{"compound": "La2PdN2", "space_group": "I4/mmm", "method": "r2SCAN meta-GGA", "calculated VBM–CBM gap [eV]": 0.33}